First-principles data

formula, space group, case, functional, calculated bandgap [eV]
CdZnO2, Cmc21, "(010) surface, 12.6 Å film", HSEsol, 1.24
tetragonal CoPtNi2Al2 (110) surface, P4mm, 4.0 Å film, r²SCAN, 0.00